1. Th at the Σ9 (114)[1-10] symmetric tilt grain boundary in fcc Ir, substituting for Ir 0.8 Å from the boundary plane, one solute atom per 1.25 nm²: DFT (r2SCAN) (remark: this method missed its lab check) energy of the segregated solute minus that of the solute on a substitutional site in bulk Ir -3.19 eV